atomic N adsorbed on α-quartz SiO2(10-10) with 7.6 vicinal silanols per nm², adsorbate density 0.76 nm^-2 / r²SCAN+rVV10 (remark: at best metastable, as a reacted form is lower in r2SCAN+rVV10; a bond of the surface opens) / shortest bond from adsorbate N to surface Si 1.76 Å / shortest bond from adsorbate N to surface O 1.40 Å